formula & space group & case & theory & DOS within ~0.4 eV of E$_{F}$ [states/eV per atom] \\
\hline
Sc$_{5}$Ga$_{3}$N$_{7}$P & P3m1 & on the lattice of Ga3Al5N7P & PBEsol & 0.245 \\